First-principles data

| crystal | space group | system | functional | result |
|---|---|---|---|---|
| Mg2LaTaO6 | R-3 | - | SevenNet-0 (machine-learned potential) | shear modulus (Hill average) 67.56 GPa; Young's modulus (Hill average) 175.3 GPa; elastic constant C11 244.7 GPa; elastic constant C12 103.5 GPa; elastic constant C13 90.16 GPa; elastic constant C33 239.6 GPa |
| ordered Ta$_{0.5}$Nb$_{0.5}$Pt$_2$Al$_3$ | I4/mmm | - | HISS | density of states within about 0.4 eV of the Fermi level 0.264 states/eV per atom |
| dititanium nitride | Pnnm | in the unit cell of Zr$_2$N | DFT-PBEsol | electron-phonon coupling constant λ 0.660; electrons' mean free path at 300 K 1.947 nm |
| HfAuNiZn intermetallic | F$\bar{4}$3m | - | PET-OMat-S (machine-learned potential) | shear modulus (Hill average) 10.07 GPa; Young's modulus (Hill average) 29.52 GPa; elastic constant C11 150.2 GPa; elastic constant C12 143.3 GPa; elastic constant C44 19.94 GPa; Poisson's ratio (Hill average) 0.466 |